monoclinic hafnium(IV) oxide, O vacancy, ground-state structure at each charge state q | HSE06 (remark: not checked against measurements) | lowest eigenvalue of the elastic dipole tensor in charge state +2, with the Fermi level at the VBM (positive for lattice expansion): -5.3 eV | intermediate principal value of the force dipole tensor (elastic dipole, positive for dilation of the crystal) in the +2 charge state, EF at the valence band top: 3.1 eV | largest principal elastic dipole component, q = +2, Fermi level referenced to and set at the VBM (positive sign for lattice dilation): 5.5 eV